With r2SCAN meta-GGA, we obtain for an O atom (bonded to 2 In and 2 Zn; 3.36 Å from the defect) at interstitial H (charge -1; as a hydroxyl; nearest metals Zn at 2.4 Å, Zn at 2.4 Å, Zn at 2.7 Å, Zn at 2.7 Å and Zn at 3.0 Å) in amorphous InZnO_x (In/Zn = 1/5) (remark: not checked against measurements; a learned potential made the glass; it may ionize in a larger cell; metals trap two of the electrons, and in HSE06 such forms are almost never as stable as charge +1; includes a lasting rearrangement of the glass; without the cell's charged background, about 0.2 eV higher per unit of positive charge; with the core hole its sign may differ) an initial-state O 1s core-level shift (CLS) from the mean O binding energy in the defect-free film of 0.39 eV and an O 1s binding energy shift in the initial-state approximation, relative to the same atom without the defect of -0.14 eV. With rev-vdW-DF2, we obtain for an ordered monolayer of the sulfonic acid C18H38O3S (R-SO3H → RSO3* + ½ H2, R = octadecyl) on clean Ag(111) single-crystal surface (4.63 molecules per nm², 1 per cell) (remark: not checked against measurements) a grafting energy per molecule from the vapour onto the ungrafted surface (favourable when negative) of -2.25 eV, a reaction energy per unit area relative to the uncoated surface and gas-phase molecules (negative = favorable) of -10.4 eV/nm² and a bare-substrate work function of 4.77 eV. With r²SCAN + a Boltzmann size-effect model, we obtain for Nb3B4 (Immm) ((100) top surface, current in that plane and perpendicular to [010], single crystal with fully diffuse surfaces) (remark: not checked against measurements; its bulk resistivity comes from a calculation that missed its lab check) a ρ_film (5 nm, 295 K) of 23.5 uOhm cm, a ρ_film (10 nm, 295 K) of 17.5 uOhm cm and a ρ_film (20 nm, 295 K) of 14.3 uOhm cm. With HSE06 hybrid DFT, we obtain for an O vacancy near the interface of amorphous La2O3 on amorphous HfO2 (5.2 Å into the amorphous HfO2 from interface 2, at a site bonded to 3 Hf) (remark: one site in one model) a net spin moment, q = +1 of 1 μB, a shortest Hf···Hf separation across the vacancy, charge state +1 of 3.37 Å and a highest Hirshfeld atomic spin density, on Hf, q = +1 of 0.33 μB. Calculations on an O atom (bonded to 2 Ga and 1 Zn; 2.73 Å from the defect) at an O vacancy holding one H (charge +1; as H on metal; the missing O was bonded to 2 Ga and 1 Zn; nearest metals Ga at 1.7 Å, Zn at 2.2 Å, Ga at 2.9 Å, Ga at 3.0 Å and Zn at 3.3 Å) in amorphous oxide with a metal composition of In:Ga:Zn = 1:2:1 with r2SCAN meta-GGA (remark: such values missed their lab check; a learned potential made the glass; includes a lasting rearrangement of the glass) yield an oxygen-17 quadrupolar coupling C_Q of -5.09 MHz and an EFG asymmetry parameter η of 0.70. With r2SCAN meta-GGA, we obtain for Rh (rhodium metal) (No. 225) (in uniaxial strain normal to (110), lateral lattice held) (remark: run without spin, though a magnetic state lies lower at the highest stress; past the first instability in r2SCAN) a minimum acoustic wave modulus ρv_min² (12% strain in tension) of 5.6 GPa and a minimum acoustic wave modulus ρv_min² (21% strain in tension) of -37.4 GPa. With r²SCAN+rVV10 on rev-vdW-DF2 geometries, we obtain for an ordered monolayer of C6H6O (R-OH → RO* + ½ H2, R = phenyl) on clean Ta(110) single-crystal surface (4.35 molecules per nm², 2 per cell) (remark: not checked against measurements; a ring has leant over, and binds through its carbons) a grafting energy per molecule from the vapour onto the ungrafted surface (favourable when negative) of -3.09 eV. Calculations on a C atom (in C3H9HfNO; bonded to 3 H and N) of the adsorbed product of the step (O)2Hf(NEtMe)2* + H2O → (O)2Hf(NEtMe)(OH)* + HNEtMe (earlier: Hf(NEtMe)4 binds at O-H and loses NEtMe as HNEtMe, then the grafted group loses NEtMe as HNEtMe to another O-H) on hydroxyl-covered monoclinic HfO2(-111) with OH densities of 2.3 nm⁻² (terminal) and 2.3 nm⁻² (bridging) (coverage 0.76 per nm²) with PBEsol ΔSCF on r²SCAN+rVV10 geometries (remark: not checked against measurements; the product may have lower forms) yield a core-level shift of C 1s, referenced to C bonded to 3 H and N in isolated Hf(NEtMe)4, mean of 4 such atoms of -0.19 eV.